Computed values

r2SCAN + Landauer transport predicts that O solute at the (11$\bar{2}$1)[1$\bar{1}$00] STGB in hcp Ru (interstitial, 4.77 solute atoms per nm²) (remark: this method missed its lab check on pure metals' clean boundaries; the solute changed the boundary's structure) has an additional specific resistance due to the solute of 0.339 fΩ m², a resistance–area product (RA) of 0.735 fΩ m², a mean probability of electron backscattering at the interface of 53.6 % and a Landauer conductance divided by cross-sectional area of 0.7292 ×10¹⁵ S/m².

r2SCAN + Landauer transport predicts that P impurity at the bcc Mo Σ5 (310)[001] symmetric tilt GB (interstitial, 6.37 solute atoms per nm²) (remark: this method missed its lab check on pure metals' clean boundaries; the solute changed the boundary's structure; may not be converged) has an additional specific resistance due to the solute of 0.555 fΩ m², a resistance–area product (RA) of 1.22 fΩ m², a mean probability of electron backscattering at the interface of 60.0 % and a Landauer conductance divided by cross-sectional area of 0.4909 ×10¹⁵ S/m².

LDA + Landauer transport predicts that Co at the Σ5 (310)[001] symmetric tilt grain boundary in fcc Cu (substituting for Cu, 4.95 solute atoms per nm²) (remark: the same calculation in r2SCAN missed its lab check on pure metals' clean boundaries; the functionals differ widely on the added resistance; what a magnetic solute adds depends strongly on the functional) has an additional specific resistance due to the solute of 0.286 fΩ m², a resistance–area product (RA) of 0.435 fΩ m², a mean probability of electron backscattering at the interface of 33.3 % and a Landauer conductance divided by cross-sectional area of 0.7660 ×10¹⁵ S/m².

r2SCAN + Landauer transport predicts that S substituting for Al at the Σ3 (112)[1$\bar{1}$0] symmetric tilt grain boundary in CsCl-type RuAl (4.59 solute atoms per nm²) (remark: this method missed its lab check on pure metals' clean boundaries; may not be converged) has an additional specific resistance due to the solute of 0.301 fΩ m², a resistance–area product (RA) of 0.956 fΩ m², a mean probability of electron backscattering at the interface of 56.7 % and a Landauer conductance divided by cross-sectional area of 0.5925 ×10¹⁵ S/m².

LAK + Landauer transport predicts that W segregated to the Σ11 (113)[1$\bar{1}$0] symmetric tilt GB in face-centred cubic Rh (substituting for Rh, 2.78 solute atoms per nm²) (remark: the same calculation in r2SCAN missed its lab check on pure metals' clean boundaries; the solute hardly binds there; the solute's site lies off the boundary plane; may not be converged) has an additional specific resistance due to the solute of 0.121 fΩ m², a resistance–area product (RA) of 0.307 fΩ m², a mean probability of electron backscattering at the interface of 42.3 % and a Landauer conductance divided by cross-sectional area of 1.376 ×10¹⁵ S/m².

r2SCAN + Landauer transport gives Mo at the Σ5 (210)[001] symmetric tilt grain boundary in fcc Ir (substituting for Ir, 1.21 solute atoms per nm²) (remark: this method missed its lab check on pure metals' clean boundaries; may not be converged) an additional specific resistance due to the solute of 0.070 fΩ m², a resistance–area product (RA) of 0.526 fΩ m², a mean probability of electron backscattering at the interface of 51.9 % and a Landauer conductance divided by cross-sectional area of 0.9872 ×10¹⁵ S/m².

r2SCAN + Landauer transport predicts that the interstitially H-doped Σ5 (210)[001] symmetric tilt GB in CsCl-type NiAl (1.36 solute atoms per nm²) (remark: this method missed its lab check on pure metals' clean boundaries; may not be converged) has an additional specific resistance due to the solute of 0.019 fΩ m², a resistance–area product (RA) of 0.836 fΩ m², a mean probability of electron backscattering at the interface of 46.0 % and a Landauer conductance divided by cross-sectional area of 0.5500 ×10¹⁵ S/m².

LAK + Landauer transport predicts that Mg substituting for Co at the Σ11 (113)[1$\bar{1}$0] symmetric tilt grain boundary in fluorite CoSi$_2$ (2.13 solute atoms per nm²) (remark: the same calculation in r2SCAN missed its lab check on pure metals' clean boundaries; may not be converged) has an additional specific resistance due to the solute of -0.31 fΩ m², a resistance–area product (RA) of 1.75 fΩ m², a mean probability of electron backscattering at the interface of 58.3 % and a Landauer conductance divided by cross-sectional area of 0.3324 ×10¹⁵ S/m².

LAK + Landauer transport predicts that Σ5 (210)[001] symmetric tilt grain boundary of Cu3Au-type Al$_3$Sc with substitutional W on Al sites (0.89 solute atoms per nm²) (remark: the same calculation in r2SCAN missed its lab check on pure metals' clean boundaries; may not be converged) has an additional specific resistance due to the solute of 0.55 fΩ m², a resistance–area product (RA) of 2.11 fΩ m², a mean probability of electron backscattering at the interface of 54.8 % and a Landauer conductance divided by cross-sectional area of 0.2597 ×10¹⁵ S/m².

r2SCAN + Landauer transport gives Ag substituting for Mo at the (112)[1-10] symmetric tilt grain boundary in C11b MoSi2 (4.89 solute atoms per nm²) (remark: this method missed its lab check on pure metals' clean boundaries; the solute changed the boundary's structure; may not be converged; sensitive to the cell, as the crystal has few channels) an additional specific resistance due to the solute of 38.4 fΩ m², a resistance–area product (RA) of 53.3 fΩ m², a mean probability of electron backscattering at the interface of 87.4 % and a Landauer conductance divided by cross-sectional area of 0.01641 ×10¹⁵ S/m².

PBEsol + Landauer transport predicts that P replacing Ni at a (101) twin boundary in NiSi (MnP-type) (0.99 solute atoms per nm²) (remark: the same calculation in r2SCAN missed its lab check on pure metals' clean boundaries; a lower structure may exist; may not be converged) has an additional specific resistance due to the solute of -0.070 fΩ m², a resistance–area product (RA) of 1.54 fΩ m², a mean probability of electron backscattering at the interface of 49.3 % and a Landauer conductance divided by cross-sectional area of 0.3203 ×10¹⁵ S/m².

PBEsol + Landauer transport predicts that Si on the Cu site at the (112)[1$\bar{1}$0] symmetric tilt grain boundary of θ-CuAl$_2$ (1.21 solute atoms per nm²) (remark: the same calculation in r2SCAN missed its lab check on pure metals' clean boundaries; may include another fault beside the boundary; a lower structure may exist; the solute hardly binds there; the solute's site lies off the boundary plane; may not be converged) has an additional specific resistance due to the solute of 0.061 fΩ m², a resistance–area product (RA) of 0.577 fΩ m², a mean probability of electron backscattering at the interface of 37.2 % and a Landauer conductance divided by cross-sectional area of 0.6455 ×10¹⁵ S/m².

r2SCAN + Landauer transport predicts that the H interstitial at a (011) twin boundary in C54-phase TiSi$_2$ (0.88 solute atoms per nm², with a the shortest axis and c the longest) (remark: this method missed its lab check on pure metals' clean boundaries) has an additional specific resistance due to the solute of -0.031 fΩ m², a resistance–area product (RA) of 0.792 fΩ m², a mean probability of electron backscattering at the interface of 32.6 % and a Landauer conductance divided by cross-sectional area of 0.4121 ×10¹⁵ S/m².